otherwise chlorine-covered silicon (001)-(2×1) surface with SB steps in the rebonded configuration, reaction H* + H* → H2(g) (recombinative desorption) at two neighbouring rebonded atoms at a step's foot (Si-H and Ge-H), 4.73 nm² simulation cell; r2SCAN+rVV10; zero-point correction to the activation barrier: -0.09 eV; zero-point correction to the reaction energy (to the separated products): -0.15 eV
Al(111) clean surface, reaction Ni(CO)4 → Ni(CO)3* + CO* (dissociative adsorption), 1.10 nm² simulation cell; r2SCAN+rVV10 (remark: the saddle may be that of another motion); zero-point correction to the activation barrier (from an intermediate): -0.02 eV; zero-point correction to the transition-state energy (relative to the separated reactants): -0.05 eV
monoclinic HfO2(-111) ALD starting surface with 2.3 terminal hydroxyls and 2.3 bridging hydroxyls (OH) per nm², reaction O-Ti(OiPr)3* + H2O → O-Ti(OH)(OiPr)2* + iPrOH (co-reactant's ligand exchange; following O-H* + Ti(OiPr)4 → O-Ti(OiPr)3* + iPrOH; the grafted Ti is bonded to two O of the surface), 1.31 nm² simulation cell; r2SCAN+rVV10; zero-point correction to the activation barrier (from the adsorbed state): -0.11 eV; zero-point correction to the transition-state energy (relative to the separated reactants): 0.01 eV; zero-point correction to the adsorption energy before reaction: 0.12 eV; zero-point correction to the reaction energy (from the separated reactants to the separated products): 0.05 eV
Si(110) with a single hydrogen atom chemisorbed on each first-layer silicon atom, etch step F2(g) → F (on the site's neighbour Si) + F (on the site's own Si), with the surface's Si-Si parted (the first reaction of F2 near the Si-Si back bond of (*Si)(*SiH)SiF2; once the site has reacted with 1 HF), lateral cell size: 1.25 nm²; r2SCAN+rVV10 (remark: the saddle may be that of another motion); zero-point correction to the activation barrier (from the adsorbed state): 0.01 eV; zero-point correction to the transition-state energy (relative to the separated reactants): 0.01 eV